DD-r2SCAN run on monoclinic zirconium(IV) oxide, gallium substitutional on zirconium, total magnetization (μB): 1 for q = 0, 0 for q = -1 (remark: the same atoms are lower as another defect; such values missed their lab check) finished: vertical emission energy if radiative (electron capture at charge 0) = 3.28 eV
r2SCAN on r2SCAN+rVV10 geometries run on hydroxylated (0001) slab of hexagonal La2O3 (OH coverage: 10.0 nm⁻²), surface O atom (bonded to H and 2 La; accepting an H bond from O; 0.1 Å below the adsorbate-free surface's top heavy atom) beside reacted SiH2I2 (split into H2ISi (on O) and I (on La)), adsorption density 0.83 nm⁻² (remark: one of several forms of this termination; the surface is metastable, as it has a lower form; other products may be lower) finished: Bader charge of O (ground state) = -1.33 e
r²SCAN run on a-InGaO (In:Ga = 1:1), In atom (bonded to 6 O; 2.24 Å from the defect) at an O vacancy (charge +2; the missing O was bonded to 4 In; nearest metals In at 2.1 Å, In at 2.2 Å, In at 2.2 Å, In at 2.2 Å and Ga at 3.4 Å) (remark: not checked against measurements; a learned potential made the glass; without the cell's charged background, about 0.2 eV higher per unit of positive charge; with the core hole its sign may differ) finished: initial-state In 1s binding-energy shift (relative to its element's mean in the defect-free film) = -0.23 eV, initial-state In 1s binding-energy shift (relative to the same atom without the defect) = -0.18 eV
transition-state theory on rev-vdW-DF2//r2SCAN+rVV10 run on OH-terminated α-cristobalite SiO2(101) with 4.9 OH nm⁻² as single silanols, reaction O-Zr(C5H5)(OH)2* + H2O → O-Zr(OH)3* + CpH (co-reactant's ligand exchange; following O-H* + ZrCp(NMe2)3 → O-Zr(C5H5)(NMe2)2* + HNMe2 and then O-Zr(C5H5)(NMe2)2* + H2O → O-Zr(C5H5)(NMe2)(OH)* + HNMe2 and then O-Zr(C5H5)(NMe2)(OH)* + H2O → O-Zr(C5H5)(OH)2* + HNMe2; the grafted Zr is bonded to one O of the surface), slab area 1.63 nm² per cell (remark: r2SCAN+rVV10 missed its lab check on barriers; a higher saddle may lie on the way; a lower path may exist) finished: log10 of the rate of crossing the barrier in s⁻¹ (from the gas at 1 Torr, per free site, 100 °C) = -0.9, log10 of the rate of crossing the barrier in s⁻¹ (from the gas at 1 Torr, per free site, 200 °C) = -0.3, log10 of the rate of crossing the barrier in s⁻¹ (from the gas at 1 Torr, per free site, 300 °C) = 0.1, log10 of the rate of crossing the barrier in s⁻¹ (from the gas at 1 Torr, per free site, 400 °C) = 0.5, log10 of the rate constant of crossing the barrier in s⁻¹ (from the adsorbed state, 100 °C) = 1.9, log10 of the rate constant of crossing the barrier in s⁻¹ (from the adsorbed state, 200 °C) = 4.3
binary-encounter-Bethe (BEB) theory on Hartree-Fock orbitals with an ωB97M-V threshold run on gaseous BH3(AsH3), name: (arsine)trihydridoboron (remark: this method missed its lab check) finished: peak total electron-impact ionization cross section = 8.13 Å²
PBEsol run on bare buckled-dimer Ge(100)-p(2×2) surface, band of the skeletal bend at N bonded to two C and Ge (mixed with the skeletal bend at Ge bonded to three Ge and N; one mode per cell) at the reacting site after the step Hf(NEtMe)4 → Hf(NEtMe)3* + NEtMe*, supercell cross-section 1.3 nm² (remark: not checked against measurements; another conformer than in r2SCAN+rVV10; the product may have lower forms; rough, from few k-points) finished: infrared intensity (per cell, summed over both in-plane directions) = 36 km/mol
PBEsol run on Ti substituting for Sc at the coincidence interface of Al3Sc(111) with N-terminated WC-type TaN(0001), area per solute 0.87 nm², supercell with 1:4 surface cells, rotation angle 0°, in-plane strains in TaN of -1.6% and -1.6% (remark: the same calculation in r2SCAN missed its lab check; an idealized interface, with no sites tried inside the TaN; the conductor would break within itself first; the fracture surfaces are metastable) finished: Rice-Wang change in the work of separation per solute atom (negative if embrittling) (solute on the Al3Sc fracture surface) = -0.23 eV
r²SCAN run on rhombohedral perovskite lanthanum aluminium oxide, complex of a silicon substitutional on aluminum and a nitrogen substitutional on oxygen, charge +4, C1 symmetry, local vibrational mode: the 5th highest of 5 found about its light atoms (remark: its lab check passed, but had no case like this) finished: isotope shift of the harmonic wavenumber (³⁰Si in place of ²⁸Si at the defect's Si) = -2.4 cm-1, isotope shift of the harmonic wavenumber (¹⁵N in place of ¹⁴N at the defect's N) = -13.2 cm-1
ωB97M-V/SMD//B3LYP-D4 run on wet-etch step in which HF in water breaks the Mo-O bond of the MoO3 cluster model MoO2(OH)-OMoO2OH, 6 extra explicit H2O, [etchant] = 1 M, incoming ligand coordinates to the metal first (remark: this method missed its lab check; the change with temperature is unreliable; the metal has fewer neighbors than in many solids, so may react far more easily than its film; the metal may hold too few waters; ωB97M-V's barriers on metals are below measured ones; forms with a further bridge, which can be much lower, were left out) finished: Gibbs energy barrier at 80 °C (largest rise from the reactants or any minimum reached first) = 52.0 kJ/mol, log10 of the Eyring rate per bond in s⁻¹ (80 °C, 1 mol/L of etchant) = 5.2
harmonic transition-state theory on optB88-vdW//rev-vdW-DF2 run on Rh(Me-amd)(CO)2* → Rh(CH3NC(CH3)NCH2)(CO)2* + H* on Rh(111) with 5.1 C2H5 nm⁻² preadsorbed, 1.57 nm² cell, Me-amd: N,N'-dimethylacetamidinate (remark: the same calculation in rev-vdW-DF2 missed its lab check on clean surfaces' barriers; a ligand is bound by another atom than usual; may be too fast, as any rise to the separated fragments isn't counted) finished: log10 of the forward rate constant in s⁻¹ (200 °C) = 1.3, log10 of the forward rate constant in s⁻¹ (300 °C) = 3.3, log10 of the forward rate constant in s⁻¹ (400 °C) = 4.7
r2SCAN+rVV10 run on initially bare Mo(211), after adsorbing 2.1 N per nm², 0.97 nm² cell (remark: its electronic state is in doubt; r2SCAN+rVV10's magnetism here may be an artefact) finished: number of broken back bonds in the cell = 0
DD-r2SCAN run on diamond cubic elemental silicon, complex of substitutional tellurium and substitutional gallium, lowest formation energy configuration for each q finished: relaxation volume (charge 0) = 14.2 Å³, slope of the formation energy with tensile biaxial strain in the (001) plane (charge 0) = -111 meV/%, slope of the formation energy with tensile strain under uniaxial stress along [110] (charge 0, minimum over orientations) = -68 meV/%, slope of the formation energy with tensile strain under uniaxial stress along [110] (charge 0, maximum over orientations) = -37 meV/%
r²SCAN run on MoP (P-6m2), interstitial O, most stable site, O next to 3 Mo and 6 P finished: shortest O-Mo distance = 2.01 Å, shortest O-P distance = 2.56 Å, distance of O from the nearest ideal Mo site = 1.87 Å
r2SCAN + T-matrix run on zinc-blende indium monoarsenide (F-43m), phosphorus substitutional on arsenic, neutral charge state (remark: not checked against measurements; the host's gap nearly or wholly closes in this functional) finished: lowest resonant phonon-scattering frequency (sharp or broad, from the scattering phase shifts) = 2.3 THz
r2SCAN-D4//ωB97X-D3(BJ) run on the gas-phase dissociative electron attachment e⁻ + Cu(acac)(C2Me2) → Cu(C2Me2) + acac⁻, C2Me2: 2-butyne, acac: acetylacetonato (remark: not checked against measurements) finished: thermochemical threshold energy at 0 K = 2.07 eV
ωB97M-V/C-PCM//B3LYP-D4 run on aqueous cleavage of the Ga-O bond of Ga(OH)2(H2O)-OZn(OH)(H2O)2 (a cluster model of an oxide of In, Ga, Zn or Sn, such as IGZO or ITO) by HF with H3O⁺, with 3 extra waters treated explicitly, 1 mol L⁻¹ preassembled etchant, metal first coordinates the incoming group (remark: this method missed its lab check; the metal has fewer neighbors than in many solids, so may react far more easily than its film; the metal may hold too few waters; ωB97M-V's barriers on metals are below measured ones; forms with a further bridge, which can be much lower, were left out) finished: Gibbs energy barrier at 25 °C (largest rise from the reactants or any minimum reached first) = 56.9 kJ/mol, log10 of the Eyring rate per bond in s⁻¹ (25 °C, 1 mol/L of preassociated etchant) = 2.8
PW6B95-D3(BJ)//ωB97X-D3(BJ) run on homogeneous gas reaction In(CH3)3 + GeH2 → In(GeH2CH3)(CH3)2 (bond insertion) finished: reaction enthalpy at 298 K = -207.9 kJ/mol
ωB97M-V//ωB97X-D3(BJ) run on gas-phase dissociation Zr(NMe2)2(OH)2⁺ → Zr(NMe2)(OH)2 + NMe2⁺ (rearranged) (remark: not checked against measurements) finished: dissociation energy at 0 K = 2.37 eV
r2SCAN + T-matrix and Boltzmann transport run on alpha-aluminum(III) oxide, interstitial carbon atom, defect charge -2, conc. 1E20 cm-3, w/o free-carrier scattering, directional avg. (remark: this method missed its lab check on dopants that give free carriers; the defect's scattering is probably a little low) finished: reduction of the lattice thermal conductivity at 300 K = 30 %, added thermal resistivity at 300 K = 11 m K/kW
DD-PBE0 on HSE06 geometries run on BN (F-43m), C on B's site next to a vacancy of B, charge 0, spin 1, about Cs symmetry, nucleus: B with 4 N at 1.52 to 1.59 Å, 1.52 Å from the atom with the most spin, mean of 2 alike finished: isotropic ¹¹B hyperfine coupling a = -7.15 MHz, axial ¹¹B hyperfine coupling b (A∥ = a + 2b) = 1.42 MHz, quadrupole coupling eQVzz/h of ¹¹B = -0.45 MHz, net spin on the atom (in its Voronoi cell) = -0.002 electrons
PBEsol ΔSCF on r2SCAN+rVV10 geometries run on Si0.5Ge0.5(100)(2×1) surface with one chlorine atom bonded to each end of every dimer, Cl atom (bonded to Si of the surface; Cl-surface Si 2.11 Å) of reacted Cl2 (split into 2 × Cl (on Si)), adsorption density 0.82 nm⁻² (remark: not checked against measurements; one random arrangement of the alloy; other products may be lower) finished: core-level Cl 2p3/2 binding-energy shift (relative to Cl bonded to Cl in gaseous Cl2) = -3.27 eV
LAK on r2SCAN geometries run on amorphous In-Ga-Zn-O (In:Ga:Zn = 2:1:3), Zn atom (bonded to 4 O; 3.94 Å from the defect) at an O vacancy (charge 0; the missing O was bonded to 2 In and 1 Zn; nearest metals In at 1.7 Å, In at 2.2 Å, Zn at 2.4 Å, In at 3.0 Å and In at 3.1 Å) (remark: such values missed their lab check; a learned potential made the glass) finished: quadrupole coupling C_Q of ⁶⁷Zn = -13.8 MHz
rev-vdW-DF2 run on CH3OH* → CH2OH* + H* on the Si/Ti-terminated C54-TiSi2(131) surface (lattice parameters a < b < c) (remark: not checked against measurements) finished: reaction energy (each species adsorbed separately) = 0.36 eV
harmonic transition-state theory on rev-vdW-DF2 run on surface reaction CH3NC(CH3)N(ads) → CH3CNCH3(ads) + N(ads) on ScSi(010) with mixed Sc/Si termination (c < a < b) (remark: this method missed its lab check on barriers) finished: log10 of the backward rate constant in s⁻¹ (300 °C, per site at unit coverages) = 7.6
r²SCAN run on a Si vacancy near the interface of SiO2 on Si(001) (model 2), 2.7 Å into the Si from interface 1 (remark: one site in one model; includes a wider rearrangement of the stack; the same calculation in HSE06 missed its lab check) finished: transition level above valence band of Si (0/-1) = 0.36 eV
LAK on r2SCAN geometries run on amorphous In-Ga-Zn-O (In:Ga:Zn = 4:1:1), O atom (bonded to 2 In and 1 Ga; 2.66 Å from the defect) at interstitial H (charge -1; as H on metal; nearest metals Zn at 1.6 Å, In at 2.4 Å, Ga at 2.9 Å, In at 3.0 Å and In at 3.0 Å) (remark: such values missed their lab check; a learned potential made the glass; usually not the lowest form at this charge; the sign means little, as η is near 1) finished: quadrupole coupling C_Q of ¹⁷O = 3.82 MHz
PBEsol on HSE06 geometries run on wurtzite GaN (P63mc), interstitial Ag, charge +2, spin 1/2, about Cs symmetry, nucleus: Ga with 4 N at 1.94 to 1.96 Å, 2.68 Å from the atom with the most spin finished: quadrupole coupling eQVzz/h of ⁶⁹Ga = -2.78 MHz, net spin on the atom (in its Voronoi cell) = -0.001 electrons
HSE06 run on fluorite calcium difluoride, complex of a missing fluorine atom and a missing fluorine atom, lowest formation energy configuration for each q (remark: a doubtful electronic state; not checked against measurements) finished: change in formation energy at a hydrostatic volume change of -1.5% (charge 0) = 19 meV, change in formation energy at a hydrostatic volume change of +1.5% (charge 0) = -24 meV, change in formation energy at -2% biaxial strain in the (001) plane in the most favourable orientation (charge 0) = -5 meV, change in formation energy at +2% biaxial strain in the (001) plane in the most favourable orientation (charge 0) = -112 meV, change in formation energy at -1% strain under uniaxial stress along [110] in the most favourable orientation (charge 0) = 2 meV, change in formation energy at +1% strain under uniaxial stress along [110] in the most favourable orientation (charge 0) = -20 meV
harmonic transition-state theory on optB88-vdW//rev-vdW-DF2 run on reaction CH3* → CH2* + H* on Ni-terminated δ-Ni2Si(100) (axes b < a < c) precovered with 7.6 CH3 per nm², cell cross-section 1.05 nm^2 (remark: the same calculation in rev-vdW-DF2 missed its lab check on clean surfaces' barriers; the layer rearranges into a higher form than its reference, and a lower one may exist; the search may have missed a lower arrangement of the layer) finished: log10 of the forward rate constant in s⁻¹ (200 °C) = 7.1, log10 of the forward rate constant in s⁻¹ (300 °C) = 8.2, log10 of the forward rate constant in s⁻¹ (400 °C) = 8.9, log10 of the backward rate constant in s⁻¹ (300 °C, per site at unit coverages) = 10.6
PBE0-D3(BJ)//ωB97X-D3(BJ) run on pre-reactive complex for the protonolysis reaction Zr(NH2)2F2 + NH3 → Zr(NH2)3F + HF in the gas phase, singlet state (remark: not checked against measurements) finished: enthalpy at 298 K relative to the separated reactants = -68.6 kJ/mol
r2SCAN+rVV10 run on amorphous phase of TiO2, reaction Ti-O + HCl → Ti-Cl + H-O of one molecule with one Ti-O bond, for one representative 2.03 Å Ti–O bond, attacked Ti coordinated by 6 O, leaving O by 3 Ti, at 107° and 118° to the breaking bond (remark: this method missed its lab check on reaction energies; a learned potential made the glass; other bonds change too; the search is unsure in glasses with a metal; the molecule splits at another bond first) finished: reaction energy (from the free gas and the empty glass, negative if favourable) = 1.22 eV
PBEsol run on Hf0.5Zr0.5O2 (polar orthorhombic Pca2₁) doped with Er on 6.25% of the cation sublattice and charge-balanced by vacancies on 1.56% of O sites, (001) film, 0% biaxial strain, Hf15Zr15Er2O63 SQS cell, homogeneous polarization switching via the tetragonal phase (remark: the same calculation in r2SCAN+rVV10 missed its lab check; real films switch at far lower fields) finished: intrinsic coercive field from the path's steepest slope (forward) = 10.9 MV/cm, intrinsic coercive field from the path's steepest slope (backward) = 8.2 MV/cm